Simulation summary

| compound | symmetry | system | functional | remark | result |
|---|---|---|---|---|---|
| SrBe$_{11}$Se$_{12}$ | P$\bar{3}$1m, No. 162 | - | HSE06 | - | net moment 0.00 μB/atom |
| PdCuBe$_{4}$ | F$\bar{4}$3m, No. 216 | compare: mixture | BEEF-vdW against the same mixture relaxed again | - | energy in BEEF-vdW above the mixture of its competing phases -9 meV per atom |
| Cs$_{3}$TlW$_{2}$S$_{8}$ | Pc, No. 7 | - | HSE06+D3 | - | net moment 0.00 μB/atom |
| Ni$_{3}$RhTe$_{8}$ | R$\bar{3}$, No. 148 | - | r2SCAN | the magnetic order is undecided | net moment 0.08 μB/atom |
| Li$_{4}$MgZr$_{3}$N$_{6}$ | P3, No. 143 | - | r2SCAN | - | density 4.41 g/cm³; cohesive energy 5.16 eV/atom |
| TlGeCl$_{3}$ | P2$_{1}$/m, No. 11 | - | r²SCAN+rVV10 | - | density 4.56 g/cm³; energy above competing phases -30 meV/atom; cohesive energy 3.17 eV/atom |
| Li$_{4}$Mn$_{11}$O$_{24}$ | C2/m, No. 12 | - | r²SCAN+U | - | mean surface energy of the equilibrium shape 0.58 J/m²; share of the equilibrium shape on its main form of face 70 %; flatness of the equilibrium shape 5; elongation of the equilibrium shape 1.02; sphericity of the equilibrium shape 0.61; formation energy of a 5 nm particle -1.854 eV per atom |
| NbPd$_{3}$ | Pmmn, No. 59 | - | r2SCAN | - | net moment 0.00 μB/atom |